DFT results

According to GW (G₀W₀@PBE), wurtzite AlP (P63mc) has a calculated bandgap of 2.80 eV. Experiment gives AlP (F-43m) a band gap of 2.45 eV (300 K).